Computed values

| Formula | Case | Method | Remark | Initial-state O 1s binding energy relative to the average for oxygen in the defect-free film [eV] |
|---|---|---|---|---|
| InGaZnO4 in a low-density amorphous state at 5.53 g/cm³ | O atom (neighbours Ga at 1.84 Å (which has 4 O), Zn at 1.96 Å (4 O), In at 2.15 Å (5 O)), defect-free quenched configuration #4 | r2SCAN meta-GGA | not checked against measurements; a learned potential made the glass | -0.34 |